{"compound": "rhombohedral perovskite KNbO3", "system": "Si incorporated on the O sublattice, 1 in every 21 substituted", "method": "r2SCAN", "total spin moment per cell [Bohr magnetons]": 2}
{"compound": "(001) monoclinic Zr2Ti2N3 surface", "space_group": "C2/m", "system": "slab thickness = 5.1 Å", "method": "r2SCAN", "average nearest-neighbor distance ⟨dNN⟩ [Å]": 2.077, "slab thickness between the outermost nuclei [Å]": 3.334, "shortest interatomic distance d_min [Å]": 1.966}
{"compound": "(101) tetragonal TiNb2B2 surface", "space_group": "P4/mbm", "system": "slab thickness = 11.5 Å", "method": "mBEEF", "DOS near EF (about ±0.2 eV) [states/eV per atom]": 0.663}
{"compound": "(010) orthorhombic Ru2Si surface", "space_group": "Pnma", "system": "slab thickness = 8.0 Å", "method": "PBEsol", "electron work function [eV]": 4.87}
{"compound": "PbAt2", "space_group": "R-3m", "system": "sheet, 3 layers", "method": "LAK", "VBM depth below vacuum [eV]": 5.81}
{"compound": "YGe", "space_group": "Pnma", "system": "(100) surface, 11.8 Å film", "method": "HSEsol", "remark": "doubtful: it includes the strain energy of another functional's geometry", "γ_surf [J/m²]": 1.74}
{"compound": "(100) tetragonal Sr4Au2N surface", "space_group": "I4/mmm", "system": "slab thickness = 5.1 Å", "method": "HSE06", "computed band gap Eg [eV]": 0.00}
{"compound": "(101) tetragonal MoIr2 surface", "space_group": "I41/amd", "system": "slab thickness = 7.6 Å", "method": "r2SCAN+SOC", "DOS near EF (about ±0.2 eV) [states/eV per atom]": 0.969}
{"compound": "monoclinic Sn3Si3CGe5", "space_group": "Cm", "method": "EV93", "DOS near EF (about ±0.4 eV) [states/eV per atom]": 0.036}
{"compound": "Sc6Te3SeS2", "space_group": "C2/m", "system": "neutral Te vacancy (site 1 of 2), 36-atom cell", "method": "HSE06", "DOS near EF (about ±0.4 eV) [states/eV per atom]": 0.381}
{"compound": "Nb5Mo4Fe", "space_group": "P4/mmm", "system": "(110) surface, 9.0 Å film", "method": "HISS", "remark": "doubtful: it includes the strain energy of another functional's geometry", "γ_surf [J/m²]": 2.81}
{"compound": "Rb2AgBr3", "space_group": "Pnma", "system": "neutral Br vacancy (site 2 of 3), 48-atom cell", "method": "PBEsol", "maximum atomic displacement in the host lattice [Å]": 1.088}
{"compound": "hexagonal SrPdTe", "space_group": "P-6m2", "system": "neutral Te monovacancy (site 2 of 2), 36-atom supercell, elemental reference states", "method": "HSE06", "remark": "doubtful: it includes the strain energy of another functional's geometry", "E_form [eV]": 3.68}
{"compound": "tetragonal AgIn2SbTe2", "space_group": "I-4m2", "method": "LDA", "atomic volume [Å^3/atom]": 33.0}
{"compound": "tetragonal AgNi5Te8", "space_group": "I-4m2", "system": "neutral Ni monovacancy (4-fold site), 28-atom supercell, elemental reference states", "method": "optB86b-vdW", "remark": "doubtful: it includes the strain energy of another functional's geometry", "E_form [eV]": 0.29}
{"compound": "(100) alpha-ThCl4 surface", "system": "slab thickness = 9.7 Å", "method": "HISS", "computed band gap Eg [eV]": 6.33}